According to GGA-PBEsol, K2AgVSe4 [Fddd] (-2% biaxial strain in the (001) plane) has an energy difference ΔE with respect to the unstrained lattice of 4.021 meV/atom and a direction-averaged in-plane stress σ_ip (positive for tension) of -1.170 GPa.
According to SevenNet-0 (machine-learned potential), tetragonal Sr₂RuTaO₆ [P4/mmm] (+1.6% biaxial strain parallel to (001)) has an energy difference ΔE with respect to the unstrained lattice of 6.367 meV/atom and a direction-averaged in-plane stress σ_ip (positive for tension) of 4.795 GPa.
At the PET-MAD-S 1.6 (machine-learned potential) level, rhombohedral SnPbSi₆ [R3m] (-0.5% biaxial strain parallel to (0001)) shows an energy difference ΔE with respect to the unstrained lattice of 0.615 meV/atom and a direction-averaged in-plane stress σ_ip (positive for tension) of -0.799 GPa.
According to SevenNet-l3i5 (machine-learned potential), rhombohedral Fe₂ScIn₃S₈ [R3̄m] (+0.75% biaxial strain parallel to (0001)) has an energy difference ΔE with respect to the unstrained lattice of 0.749 meV/atom and a direction-averaged in-plane stress σ_ip (positive for tension) of 0.747 GPa.
At the rSCAN level, HgSiNP [P3m1] (+1.5% uniaxial strain along [11-20]) shows an energy difference ΔE with respect to the unstrained lattice of 1.531 meV/atom and a longitudinal stress in uniaxial tension (+) or compression (−) of 1.903 GPa.
According to PET-OMAD-S (machine-learned potential), tetragonal BaTiO3 [P4mm] (+2.4% biaxial strain in the (100) plane, other dimensions held) has an energy difference ΔE with respect to the unstrained lattice of 11.77 meV/atom and a direction-averaged in-plane stress σ_ip (positive for tension) of 5.761 GPa.
At the PET-OMAD-S (machine-learned potential) level, monoclinic Hf₄Ti₃N₇ [C2/m] (+2% uniaxial deformation along [010]) shows an energy difference ΔE with respect to the unstrained lattice of 4.574 meV/atom and a longitudinal stress in uniaxial tension (+) or compression (−) of 6.848 GPa.
According to GGA-PBEsol, a 2D sheet of MoS₂ (molybdenum(IV) sulfide) (+0.8% in-plane uniaxial strain perpendicular to the shortest lattice vector) has an energy difference ΔE with respect to the unstrained lattice of 0.663 meV/atom and an in-plane uniaxial stress (+ tensile, − compressive) of 1.047 N/m.
At the PET-MAD-S 1.6 (machine-learned potential) level, orthorhombic InGaAlSb₃ [Imm2] (uniaxial strain ∥ [001]: +1%, transverse dimensions constant) shows an energy difference ΔE with respect to the unstrained lattice of 0.686 meV/atom and a longitudinal stress in uniaxial tension (+) or compression (−) of 0.686 GPa.
At the SevenNet-0+D3(BJ) (machine-learned potential) level, P-gold monobromide (+0.8% biaxial strain parallel to (001)) shows an energy difference ΔE with respect to the unstrained lattice of 0.360 meV/atom and a direction-averaged in-plane stress σ_ip (positive for tension) of 0.255 GPa.
At the GGA-PBE level, rhombohedral CdMg₄S₄Te [R3m] (+1% biaxial strain parallel to (0001)) shows an energy difference ΔE with respect to the unstrained lattice of 1.308 meV/atom and a direction-averaged in-plane stress σ_ip (positive for tension) of 0.874 GPa.
According to r2SCAN+D3(BJ), monoclinic ZrSe₃ (zirconium triselenide) [P2₁/m] (+2% uniaxial deformation along [010]) has an energy difference ΔE with respect to the unstrained lattice of 3.538 meV/atom and a longitudinal stress in uniaxial tension (+) or compression (−) of 2.372 GPa.
At the PET-OMat-S (machine-learned potential) level, Ga5As3Sb2 [R3m] (+3.6% biaxial strain in the (11-20) plane) shows an energy difference ΔE with respect to the unstrained lattice of 22.80 meV/atom and a direction-averaged in-plane stress σ_ip (positive for tension) of 3.621 GPa.
According to PET-OMAD-S (machine-learned potential), rhombohedral MgZnSi₂O₆ [R3] (-3.6% uniaxial deformation along [112̄0]) has an energy difference ΔE with respect to the unstrained lattice of 12.89 meV/atom and a longitudinal stress in uniaxial tension (+) or compression (−) of -12.69 GPa.
According to PET-OMat-S (machine-learned potential), monoclinic Al₄AsSb₃ [Cm] (biaxially strained by +1.5% in the (010) plane, cell otherwise fixed) has an energy difference ΔE with respect to the unstrained lattice of 4.840 meV/atom and a direction-averaged in-plane stress σ_ip (positive for tension) of 1.780 GPa.
At the GGA-PBEsol level, thortveitite-type indium digermanate (+3% biaxial strain parallel to (001)) shows an energy difference ΔE with respect to the unstrained lattice of 12.08 meV/atom and a direction-averaged in-plane stress σ_ip (positive for tension) of 5.060 GPa.
According to GFN1-xTB (tight binding), orthorhombic Ru₃IrO₈ [Cmmm] (+2% biaxial strain parallel to (010)) has an energy difference ΔE with respect to the unstrained lattice of 7.689 meV/atom and a direction-averaged in-plane stress σ_ip (positive for tension) of 5.776 GPa.
According to MACE-MPA-0 (machine-learned potential), orthorhombic BaSrTi₂O₆ (BST 50/50) [Imm2] (biaxially strained by +1.5% in the (001) plane, cell otherwise fixed) has an energy difference ΔE with respect to the unstrained lattice of 6.101 meV/atom and a direction-averaged in-plane stress σ_ip (positive for tension) of 4.846 GPa.
At the GGA-PBEsol level, tetragonal Ba₂PbSnO₆ [P4/mmm] (-0.5% biaxial strain parallel to (001)) shows an energy difference ΔE with respect to the unstrained lattice of 0.765 meV/atom and a direction-averaged in-plane stress σ_ip (positive for tension) of -1.486 GPa.
According to GGA-PBEsol, orthorhombic CsCNS [Pnma] (-1% biaxial strain parallel to (001)) has an energy difference ΔE with respect to the unstrained lattice of 0.440 meV/atom and a direction-averaged in-plane stress σ_ip (positive for tension) of -0.221 GPa.
According to PET-MAD-S 1.6 (machine-learned potential), tetragonal Sr₂TiNbO₆ [P4/mmm] (-1.2% uniaxial deformation along [001]) has an energy difference ΔE with respect to the unstrained lattice of 1.779 meV/atom and a longitudinal stress in uniaxial tension (+) or compression (−) of -3.827 GPa.
According to MACE-MPA-0 (machine-learned potential), cubic LaPt₄In [F4̄3m] (+1% biaxial strain parallel to (001)) has an energy difference ΔE with respect to the unstrained lattice of 1.872 meV/atom and a direction-averaged in-plane stress σ_ip (positive for tension) of 1.510 GPa.
According to GGA-PBEsol, monoclinic ZrTi₃O₈ [Cm] (uniaxial strain ∥ [100]: +3%, transverse dimensions constant) has an energy difference ΔE with respect to the unstrained lattice of 6.153 meV/atom and a longitudinal stress in uniaxial tension (+) or compression (−) of 5.808 GPa.
At the PET-OMat-S (machine-learned potential) level, trigonal Si₂CGe [P3m1] (+0.8% biaxial strain parallel to (112̄0)) shows an energy difference ΔE with respect to the unstrained lattice of 1.486 meV/atom and a direction-averaged in-plane stress σ_ip (positive for tension) of 1.841 GPa.